Relaxed structures from a DFT study of the etch step *Zn + *OH + HBr(g) → *Zn-Br + H2O(g) (HBr turning OH into H2O) on hydroxylated wurtzite ZnO(10-10), with 3.0 terminal OH, 3.0 bridging OH and 3.0 H2O per nm²

They can include metastable forms, forms that only their symmetry keeps from distorting, and reference structures, such as a clean host or a free molecule. Many lattices were held, and may come from another functional. Learned potentials proposed many of the starting structures, and made any amorphous part.

A slab (1 Br, 31 H, 79 O and 64 Zn atoms), relaxed in r2SCAN+rVV10 with the first 88 atoms held:
175
Lattice="12.9027 0 0 0 10.3924 0 0 0 30" pbc="T T F"
H 1.854 4.167 6.003
H 8.318 4.17 6.008
H 1.847 9.373 6
H 8.319 9.37 6.008
H 6.069 4.037 6.57
H 12.515 4.037 6.569
H 6.075 9.238 6.571
H 12.517 9.236 6.568
O 1.286 4.003 6.761
O 5.088 4.026 6.765
O 7.744 4.007 6.762
O 11.533 4.026 6.764
O 1.282 9.206 6.76
O 5.092 9.226 6.764
O 7.747 9.205 6.763
O 11.533 9.224 6.76
H 4.942 3.122 7.176
H 11.389 3.121 7.174
H 4.946 8.321 7.171
H 11.388 8.32 7.169
H 1.544 2.453 7.562
H 7.999 2.456 7.565
H 1.546 7.647 7.561
H 8.002 7.651 7.565
O 4.84 1.925 8.349
O 11.291 1.925 8.347
Zn 1.596 5.087 8.326
Zn 8.048 5.091 8.327
O 4.841 7.121 8.347
O 11.292 7.121 8.347
Zn 1.595 10.286 8.326
Zn 8.048 10.287 8.33
Zn 4.858 0.016 8.387
Zn 11.307 0.016 8.384
O 1.598 1.899 8.387
O 8.049 1.902 8.389
Zn 4.857 5.212 8.388
Zn 11.308 5.212 8.388
O 1.599 7.095 8.386
O 8.051 7.097 8.39
Zn 3.285 2.573 9.286
Zn 6.37 2.577 9.334
Zn 9.738 2.574 9.289
Zn 12.822 2.575 9.333
O 3.223 4.545 9.29
O 9.675 4.546 9.292
Zn 3.287 7.769 9.285
Zn 6.372 7.772 9.333
Zn 9.739 7.77 9.288
Zn 12.823 7.772 9.332
O 3.223 9.742 9.289
O 9.676 9.742 9.292
O 0.008 4.541 9.365
O 6.46 4.542 9.366
O 0.007 9.737 9.365
O 6.46 9.737 9.367
O 3.217 1.942 11.145
O 9.669 1.943 11.146
O 3.217 7.139 11.144
O 9.669 7.139 11.147
O 0 1.941 11.18
O 6.451 1.942 11.181
Zn 0.002 5.164 11.217
Zn 3.221 5.161 11.169
Zn 6.453 5.164 11.218
Zn 9.673 5.161 11.171
O 0 7.138 11.18
O 6.451 7.138 11.181
Zn 0.001 10.359 11.217
Zn 3.221 10.357 11.169
Zn 6.452 10.36 11.218
Zn 9.673 10.357 11.171
Zn 1.617 2.58 12.08
Zn 4.825 2.575 12.082
Zn 8.068 2.58 12.08
Zn 11.278 2.576 12.082
O 1.624 4.546 12.136
O 4.824 4.545 12.131
O 8.075 4.546 12.136
O 11.277 4.545 12.132
Zn 1.617 7.776 12.079
Zn 4.826 7.771 12.081
Zn 8.068 7.777 12.08
Zn 11.279 7.772 12.082
O 1.623 9.742 12.136
O 4.824 9.74 12.131
O 8.075 9.743 12.136
O 11.276 9.74 12.132
O 8.059 7.155 13.946
O 1.597 1.959 13.957
O 4.828 1.958 13.956
O 8.048 1.963 13.954
O 11.291 1.959 13.958
Zn 1.604 5.183 13.999
Zn 4.821 5.177 13.989
Zn 8.056 5.187 13.99
Zn 11.29 5.178 13.99
O 1.607 7.155 13.965
O 4.826 7.15 13.959
O 11.295 7.151 13.96
Zn 1.611 10.378 13.997
Zn 4.823 10.376 13.986
Zn 8.063 10.386 13.99
Zn 11.296 10.377 13.987
Zn 3.209 2.587 14.893
Zn 6.438 2.566 14.913
Zn 9.666 2.579 14.883
Zn 12.898 2.574 14.926
O 6.447 4.545 14.917
O 3.213 4.565 14.946
O 9.666 4.555 14.918
O 12.9 4.555 14.947
Zn 3.217 7.752 14.928
Zn 6.447 7.781 14.884
Zn 9.671 7.774 14.886
Zn 12.901 7.765 14.927
O 0 9.745 14.932
O 3.219 9.728 14.916
O 9.675 9.748 14.909
O 6.449 9.759 14.918
O 3.223 1.938 16.73
O 9.663 1.956 16.732
O 9.659 7.15 16.741
O 6.469 7.15 16.738
O 12.883 1.941 16.798
O 6.441 1.958 16.793
Zn 3.293 5.177 16.815
Zn 6.368 5.184 16.762
Zn 9.749 5.184 16.764
Zn 12.823 5.181 16.815
O 3.224 7.148 16.81
O 0 7.153 16.809
Zn 3.316 10.363 16.764
Zn 6.375 10.375 16.781
Zn 9.766 10.381 16.756
Zn 12.825 10.357 16.799
Zn 4.814 2.615 17.726
Zn 11.265 2.617 17.727
O 1.605 4.449 17.7
O 8.057 4.505 17.72
Zn 8.063 7.734 17.726
Zn 4.852 7.801 17.745
Zn 11.274 7.803 17.747
O 1.624 9.719 17.682
O 8.073 9.732 17.689
Zn 1.619 2.436 17.764
Zn 8.066 2.478 17.762
O 4.847 4.526 17.761
O 11.271 4.528 17.762
Zn 1.614 7.716 17.818
O 4.848 9.712 17.753
O 11.279 9.714 17.759
H 1.677 10.255 18.523
H 8.118 10.29 18.517
H 1.609 4.882 18.585
H 8.06 4.969 18.582
H 4.75 0.512 18.926
H 11.182 0.514 18.93
H 5.03 5.696 18.946
H 11.095 5.695 18.944
O 1.955 1.382 19.338
O 4.602 1.418 19.336
O 8.369 1.403 19.336
O 11.033 1.422 19.337
O 5.253 6.6 19.328
O 10.878 6.599 19.33
H 6.234 6.588 19.448
O 8.062 6.748 19.402
H 3.618 1.423 19.537
H 10.052 1.432 19.537
H 9.897 6.588 19.453
Br 1.61 6.751 19.956
H 1.398 1.538 20.106
H 7.79 1.561 20.088
H 8.064 7.247 20.227

A slab (1 Br, 31 H, 79 O and 64 Zn atoms), relaxed in r2SCAN+rVV10 with the first 88 atoms held:
175
Lattice="12.9027 0 0 0 10.3924 0 0 0 30" pbc="T T F"
H 1.854 4.167 6.003
H 8.318 4.17 6.008
H 1.847 9.373 6
H 8.319 9.37 6.009
H 6.069 4.037 6.57
H 12.515 4.037 6.569
H 6.075 9.238 6.571
H 12.516 9.236 6.568
O 1.286 4.004 6.761
O 5.088 4.026 6.765
O 7.744 4.007 6.762
O 11.533 4.026 6.764
O 1.282 9.206 6.76
O 5.092 9.226 6.764
O 7.748 9.205 6.763
O 11.533 9.224 6.76
H 4.942 3.122 7.176
H 11.389 3.121 7.174
H 4.946 8.321 7.171
H 11.388 8.32 7.169
H 1.544 2.453 7.562
H 7.999 2.456 7.565
H 1.546 7.647 7.561
H 8.002 7.651 7.565
O 4.84 1.925 8.349
O 11.291 1.925 8.347
Zn 1.596 5.087 8.326
Zn 8.048 5.091 8.327
O 4.842 7.121 8.347
O 11.292 7.121 8.347
Zn 1.596 10.286 8.326
Zn 8.048 10.287 8.33
Zn 4.858 0.016 8.388
Zn 11.308 0.016 8.384
O 1.598 1.9 8.387
O 8.049 1.902 8.39
Zn 4.858 5.212 8.388
Zn 11.308 5.212 8.388
O 1.599 7.095 8.386
O 8.051 7.097 8.39
Zn 3.285 2.573 9.286
Zn 6.37 2.577 9.334
Zn 9.738 2.574 9.288
Zn 12.822 2.575 9.333
O 3.223 4.545 9.29
O 9.675 4.546 9.292
Zn 3.287 7.769 9.285
Zn 6.372 7.772 9.333
Zn 9.739 7.77 9.288
Zn 12.823 7.772 9.332
O 3.223 9.742 9.289
O 9.676 9.742 9.292
O 0.008 4.541 9.365
O 6.46 4.542 9.366
O 0.007 9.737 9.365
O 6.46 9.737 9.367
O 3.217 1.942 11.145
O 9.669 1.943 11.146
O 3.217 7.139 11.144
O 9.669 7.139 11.147
O 0 1.941 11.18
O 6.451 1.942 11.182
Zn 0.002 5.164 11.217
Zn 3.221 5.161 11.169
Zn 6.453 5.164 11.218
Zn 9.673 5.161 11.171
O 0 7.138 11.18
O 6.451 7.138 11.181
Zn 0.001 10.359 11.217
Zn 3.221 10.357 11.169
Zn 6.452 10.36 11.218
Zn 9.673 10.357 11.171
Zn 1.617 2.58 12.08
Zn 4.825 2.576 12.082
Zn 8.068 2.58 12.08
Zn 11.278 2.576 12.082
O 1.624 4.546 12.136
O 4.824 4.545 12.131
O 8.075 4.546 12.136
O 11.277 4.545 12.132
Zn 1.617 7.776 12.079
Zn 4.826 7.771 12.081
Zn 8.068 7.777 12.08
Zn 11.279 7.772 12.082
O 1.624 9.742 12.136
O 4.824 9.74 12.131
O 8.075 9.743 12.136
O 11.276 9.74 12.132
O 4.846 1.948 13.955
O 1.605 1.952 13.955
O 8.058 1.962 13.952
O 11.308 1.954 13.966
Zn 1.616 5.192 13.99
Zn 4.859 5.191 13.982
Zn 8.07 5.188 13.989
Zn 11.29 5.187 13.982
O 1.599 7.167 13.962
O 4.84 7.166 13.963
O 8.049 7.158 13.953
O 11.296 7.163 13.963
Zn 1.616 10.377 14
Zn 4.837 10.369 13.99
Zn 8.05 10.386 13.988
Zn 11.29 10.374 13.987
Zn 0.015 2.572 14.932
Zn 3.223 2.578 14.884
Zn 6.452 2.573 14.917
Zn 9.676 2.578 14.884
O 0.001 4.546 14.906
O 3.236 4.548 14.879
O 6.465 4.553 14.925
O 9.679 4.552 14.91
Zn 3.216 7.772 14.906
Zn 6.451 7.775 14.929
Zn 9.663 7.774 14.889
Zn 12.901 7.768 14.939
O 9.667 9.749 14.902
O 6.452 9.754 14.938
O 0.006 9.756 14.964
O 3.217 9.752 14.955
O 3.237 1.968 16.738
O 9.675 1.953 16.733
Zn 3.345 5.136 16.738
O 3.227 7.114 16.74
O 9.66 7.143 16.733
Zn 3.42 0.037 16.773
Zn 12.739 0.023 16.789
O 0.026 1.973 16.834
O 6.474 1.952 16.787
Zn 12.811 5.129 16.773
Zn 6.417 5.186 16.785
Zn 9.755 5.179 16.761
O 12.879 7.115 16.803
O 6.456 7.157 16.803
Zn 6.412 10.373 16.812
Zn 9.708 10.379 16.751
O 1.626 4.527 17.598
Zn 4.861 2.626 17.734
Zn 11.266 2.614 17.745
O 4.876 4.532 17.731
O 8.085 4.504 17.714
Zn 4.818 7.805 17.739
Zn 11.261 7.809 17.724
O 8.075 9.692 17.731
O 11.23 9.717 17.737
Zn 1.647 2.51 17.823
Zn 8.084 2.502 17.78
O 11.275 4.52 17.759
Zn 1.617 7.396 17.808
Zn 8.076 7.687 17.788
O 4.882 9.712 17.769
H 1.701 4.973 18.491
H 8.134 5.068 18.538
Br 1.602 9.768 18.474
H 8.126 10.263 18.551
H 11.153 0.506 18.933
H 4.784 5.694 18.908
H 11.189 5.712 18.927
H 4.698 0.612 19.066
O 8.372 1.401 19.338
O 11.018 1.412 19.344
O 4.626 6.592 19.337
O 8.388 6.589 19.344
O 11.043 6.619 19.339
O 4.655 1.543 19.395
O 1.99 6.379 19.396
H 10.033 1.432 19.54
H 10.06 6.627 19.54
H 3.665 1.76 19.622
O 2.267 2.343 19.605
H 3.649 6.553 19.563
H 7.78 1.56 20.08
H 7.809 6.741 20.097
H 1.649 1.983 20.245
H 1.414 6.527 20.152

A slab (1 Br, 31 H, 79 O and 64 Zn atoms), relaxed in r2SCAN+rVV10 with the first 88 atoms held:
175
Lattice="12.9027 0 0 0 10.3924 0 0 0 30" pbc="T T F"
H 1.854 4.167 6.003
H 8.318 4.17 6.008
H 1.847 9.373 6
H 8.319 9.37 6.008
H 6.069 4.037 6.57
H 12.515 4.037 6.569
H 6.075 9.238 6.571
H 12.517 9.236 6.568
O 1.286 4.003 6.761
O 5.088 4.026 6.765
O 7.744 4.007 6.762
O 11.533 4.026 6.764
O 1.282 9.206 6.76
O 5.092 9.226 6.764
O 7.747 9.205 6.763
O 11.533 9.224 6.76
H 4.942 3.122 7.176
H 11.389 3.121 7.174
H 4.946 8.321 7.171
H 11.388 8.32 7.169
H 1.544 2.453 7.562
H 7.999 2.456 7.565
H 1.546 7.647 7.561
H 8.002 7.651 7.565
O 4.84 1.925 8.349
O 11.291 1.925 8.347
Zn 1.596 5.087 8.326
Zn 8.048 5.091 8.327
O 4.841 7.121 8.347
O 11.292 7.121 8.347
Zn 1.595 10.286 8.326
Zn 8.048 10.287 8.33
Zn 4.858 0.016 8.387
Zn 11.307 0.016 8.384
O 1.598 1.899 8.387
O 8.049 1.902 8.389
Zn 4.857 5.212 8.388
Zn 11.308 5.212 8.388
O 1.599 7.095 8.386
O 8.051 7.097 8.39
Zn 3.285 2.573 9.286
Zn 6.37 2.577 9.334
Zn 9.738 2.574 9.289
Zn 12.822 2.575 9.333
O 3.223 4.545 9.29
O 9.675 4.546 9.292
Zn 3.287 7.769 9.285
Zn 6.372 7.772 9.333
Zn 9.739 7.77 9.288
Zn 12.823 7.772 9.332
O 3.223 9.742 9.289
O 9.676 9.742 9.292
O 0.008 4.541 9.365
O 6.46 4.542 9.366
O 0.007 9.737 9.365
O 6.46 9.737 9.367
O 3.217 1.942 11.145
O 9.669 1.943 11.146
O 3.217 7.139 11.144
O 9.669 7.139 11.147
O 0 1.941 11.18
O 6.451 1.942 11.181
Zn 0.002 5.164 11.217
Zn 3.221 5.161 11.169
Zn 6.453 5.164 11.218
Zn 9.673 5.161 11.171
O 0 7.138 11.18
O 6.451 7.138 11.181
Zn 0.001 10.359 11.217
Zn 3.221 10.357 11.169
Zn 6.452 10.36 11.218
Zn 9.673 10.357 11.171
Zn 1.617 2.58 12.08
Zn 4.825 2.575 12.082
Zn 8.068 2.58 12.08
Zn 11.278 2.576 12.082
O 1.624 4.546 12.136
O 4.824 4.545 12.131
O 8.075 4.546 12.136
O 11.277 4.545 12.132
Zn 1.617 7.776 12.079
Zn 4.826 7.771 12.081
Zn 8.068 7.777 12.08
Zn 11.279 7.772 12.082
O 1.623 9.742 12.136
O 4.824 9.74 12.131
O 8.075 9.743 12.136
O 11.276 9.74 12.132
O 1.605 1.96 13.956
O 4.846 1.956 13.956
O 8.057 1.961 13.954
O 11.299 1.958 13.958
Zn 1.62 5.185 13.994
Zn 4.847 5.181 13.988
Zn 8.073 5.186 13.992
Zn 11.301 5.177 13.988
O 1.611 7.157 13.962
O 4.845 7.155 13.963
O 8.067 7.155 13.951
O 11.306 7.151 13.959
Zn 1.614 10.379 13.995
Zn 4.844 10.374 13.987
Zn 8.073 10.384 13.992
Zn 11.301 10.376 13.988
Zn 0.001 2.577 14.922
Zn 3.225 2.584 14.88
Zn 6.454 2.568 14.921
Zn 9.673 2.574 14.89
O 6.461 4.547 14.923
O 9.683 4.549 14.912
O 0.013 4.558 14.942
O 3.23 4.562 14.932
Zn 0.004 7.764 14.931
Zn 3.227 7.764 14.907
Zn 6.466 7.778 14.905
Zn 9.683 7.773 14.891
O 0.008 9.743 14.932
O 3.228 9.739 14.913
O 9.682 9.747 14.911
O 6.461 9.757 14.932
O 9.669 1.943 16.735
O 3.236 1.955 16.727
O 9.681 7.146 16.737
O 12.894 1.948 16.795
O 6.458 1.962 16.804
Zn 3.312 5.181 16.789
Zn 6.413 5.171 16.779
Zn 9.767 5.181 16.762
Zn 12.83 5.181 16.806
O 6.47 7.145 16.77
O 0.016 7.154 16.819
O 3.22 7.15 16.782
Zn 3.326 10.381 16.758
Zn 6.402 10.38 16.798
Zn 9.764 10.369 16.765
Zn 12.827 10.366 16.794
Zn 4.83 2.622 17.726
Zn 11.269 2.615 17.725
O 1.626 4.469 17.701
O 8.084 4.5 17.702
Zn 4.86 7.821 17.703
O 1.634 9.734 17.679
O 8.079 9.695 17.706
Zn 1.627 2.446 17.754
Zn 8.088 2.497 17.784
O 4.859 4.54 17.761
O 11.293 4.524 17.758
Zn 1.629 7.731 17.785
Zn 8.084 7.69 17.768
Zn 11.278 7.804 17.76
O 4.853 9.727 17.751
O 11.291 9.715 17.757
H 8.122 5.079 18.52
H 1.682 10.263 18.522
H 8.131 10.256 18.531
H 1.633 4.891 18.586
H 4.747 0.528 18.934
H 11.195 0.514 18.93
H 4.909 5.677 18.868
H 11.153 5.714 18.965
O 1.953 1.41 19.342
O 4.595 1.434 19.34
O 8.386 1.388 19.335
O 11.046 1.422 19.337
O 4.937 6.593 19.323
O 8.327 6.573 19.321
O 10.975 6.62 19.353
H 3.608 1.441 19.534
H 10.063 1.428 19.535
H 9.991 6.618 19.535
H 4.086 6.662 19.801
H 7.695 6.708 20.034
Br 1.718 6.839 19.99
H 7.821 1.548 20.096
H 1.384 1.575 20.1
